{"formula": "ordered Ba0.5Sr0.5Te (1 1 0)", "sg": "P4/mmm, tetragonal", "case": "13.6 Å film", "xc": "r2SCAN meta-GGA", "conduction band minimum below the vacuum level [eV]": 2.4}
{"formula": "CdO (1 1 0)", "sg": "I4/mcm, tetragonal", "case": "10.8 Å film", "xc": "r2SCAN meta-GGA", "conduction band minimum below the vacuum level [eV]": 4.5}
{"formula": "half-Heusler LiZnAs", "sg": "F-43m", "case": "(110) surface, 8.3 Å film", "xc": "GGA-PBEsol", "conduction band minimum below the vacuum level [eV]": 3.0}
{"formula": "Ba5SnS6", "sg": "C2/m", "case": "(010) surface, 13.3 Å film", "xc": "GGA-PBEsol", "conduction band minimum below the vacuum level [eV]": 1.4}
{"formula": "In2S2Se", "case": "two-dimensional structure", "xc": "HSE06 hybrid DFT", "conduction band minimum below the vacuum level [eV]": 5.7}
{"formula": "alpha-quartz GeO2 (10-11)", "case": "3.4 Å film", "xc": "r2SCAN meta-GGA", "conduction band minimum below the vacuum level [eV]": 5.9}
{"formula": "PbSnPo2 (10-10)", "sg": "R-3m, rhombohedral", "case": "8.0 Å film", "xc": "optB88-vdW", "conduction band minimum below the vacuum level [eV]": 4.0}
{"formula": "ZnAl2Se4 (1 0 1)", "sg": "I-42m, tetragonal", "case": "4.9 Å film", "xc": "sX-LDA", "conduction band minimum below the vacuum level [eV]": 5.1}
{"formula": "VPt3S2Se6", "case": "sheet", "xc": "HISS", "conduction band minimum below the vacuum level [eV]": 4.8}
{"formula": "BiTe2", "sg": "C2/m, monoclinic", "case": "two-dimensional structure, 2 layers", "xc": "rVV10", "remark": "doubtful", "conduction band minimum below the vacuum level [eV]": 4.2}
{"formula": "ordered Mg0.5Hg0.5Se (1 0 0)", "sg": "Pna2_1, orthorhombic", "case": "3.7 Å film", "xc": "HSE06 hybrid DFT", "conduction band minimum below the vacuum level [eV]": 3.5}
{"formula": "Hf2Zr3Se10", "sg": "C2/m", "case": "sheet, 1 layer", "xc": "N12-SX", "conduction band minimum below the vacuum level [eV]": 4.7}
{"formula": "Pb3SnSe4", "case": "thin (110)-oriented layer, about 12 Å thick ({100} on the underlying cubic axes), with Ge for the outermost Sn", "xc": "GGA-PBEsol", "conduction band minimum below the vacuum level [eV]": 3.7}
{"formula": "Pb4SnSe2Te3", "sg": "Cm", "case": "(010) surface, 6.7 Å film", "xc": "HSE06 hybrid DFT", "conduction band minimum below the vacuum level [eV]": 3.9}
{"formula": "CaGa2SiN4", "sg": "I-42m", "case": "(100) surface, 12.3 Å film", "xc": "r2SCAN meta-GGA", "conduction band minimum below the vacuum level [eV]": 4.8}
{"formula": "ordered Ge0.75Si0.25 (0 0 1)", "sg": "P2_1/m, monoclinic", "case": "13.0 Å film, hydrogen-capped", "xc": "HSE06 hybrid DFT", "conduction band minimum below the vacuum level [eV]": 3.6}